Computed values

monoclinic zirconia, Y_Zr-Al_Zr, charge -2, atom: O with 1 Al at 1.87 Å, 1 Zr at 2.08 Å and 1 Y at 2.25 Å, 1.9 Å from the defect | PBEsol ΔSCF on r²SCAN geometries (remark: such values missed their lab check) | oxygen 1s core-electron binding energy minus its value at the same site in the defect-free lattice: -0.80 eV | O 1s BE shift referenced to the mean over O sites in the pristine host: -1.03 eV
Si2H6* → SiH3SiH2* + H* on Ru(10-15) precovered with 5.9 Si/nm², 1.35 nm² cell | RPBE//rev-vdW-DF2 (remark: an adsorbate has partly split; an adsorbed state may be short-lived; it may split as it lands) | barrier height from the adsorbed reactant to the transition state: 0.03 eV
C-type yttrium oxide, Ge_Y-Ge_Y, charge +1, spin 1/2, on the Y site with 6 O at a mean 2.28 Å and the Y site with 6 O at a mean 2.28 Å, about C1 symmetry, nucleus: O with 1 Ge at 1.82 Å and 2 Y at 2.26 to 2.32 Å, 1.82 Å from the atom with the most spin | PBEsol on HSE06 geometries (remark: this charge is never the stable one) | ¹⁷O isotropic hyperfine coupling constant: -43.8 MHz | anisotropic ¹⁷O hyperfine coupling constant b (A∥ = a + 2b): -14.3 MHz | ¹⁷O nuclear quadrupole coupling e²Qq/h: -5.06 MHz | spin density integrated over the atom's Voronoi cell: 0.094 electrons
InGaZnO4 with an amorphous structure, O atom (bonded to 2 In and 2 Zn; 2.98 Å from the defect) at an O vacancy with one H 2.2 Å away (charge -1; as H on metal; the missing O was bonded to 1 In, 1 Ga and 1 Zn; the metals nearest to the vacant site are In at 1.6 Å, Ga at 1.7 Å, Zn at 2.5 Å, Zn at 2.7 Å and Ga at 3.7 Å) | r²SCAN (remark: such values missed their lab check; a learned potential made the glass; metals trap two of the electrons, and in HSE06 such forms are almost never as stable as charge +1; the sign means little, as η is near 1) | ¹⁷O quadrupole coupling constant (C_Q): 1.04 MHz | quadrupolar asymmetry parameter ηQ: 0.92
amorphous In-Ga-Zn-O (In:Ga:Zn = 1:4:1), O atom (of a hydroxyl; neighbours Ga at 1.84 Å (which has 4 O), Zn at 2.05 Å (4 O); H at 0.981 Å; 0.98 Å from the defect) at interstitial H (charge +1; as a hydroxyl; nearest metals Ga at 2.4 Å, Zn at 2.5 Å, Ga at 3.1 Å, Ga at 3.2 Å and Ga at 3.3 Å), 1 eV broadening, energy scale calibrated to ZnO's measured peak | r²SCAN with half a core hole (remark: not checked against measurements; a learned potential made the glass; includes a lasting rearrangement of the glass) | σ_peak (O K-edge absorption, 1st of 2 peaks): 1.24 Mb | σ_peak (O K-edge, 2nd of 2 peaks): 1.47 Mb
the gas-phase ligand exchange Rh(Me-amd)(CO)2 + AlCl3 → RhCl(CO)2 + Al(Me-amd)Cl2, Me-amd: N,N'-dimethylacetamidinate | PBE0-D3(BJ)//ωB97X-D3(BJ) (remark: not checked against measurements) | 298 K reaction enthalpy: -26.3 kJ mol⁻¹
surface reaction Si2H6(ads) → SiH3SiH2(ads) + H(ads) on Co/Si-terminated CoSi(100) with 13.7 Si adatoms per nm², 1.17 nm² cell | r²SCAN+rVV10//rev-vdW-DF2 (remark: not checked against measurements; the slab's lower magnetic state isn't used) | reaction energy E_rxn, non-interacting separate adsorbates: -1.13 eV
an As dangling bond (backed by one Al, one Ga and one In) with added Br near the interface of Al2O3 on As-terminated In0.5Ga0.5As(001), 0.8 Å into the In0.5Ga0.5As from interface 2, the lower As-terminated (001) face of In0.5Ga0.5As against Al2O3 | TASK (remark: one site in one model; one charge is only metastable; a lower structure may be missing; the passivant also bonds to other atoms; the passivant doesn't stay bonded at the defect; the defect moves or rebonds away from this site; a nearby site is lower; a lower state of another sort isn't counted; the same calculation in HSE06 missed its lab check) | ε(0/-1) − E_VBM, In0.5Ga0.5As: -0.94 eV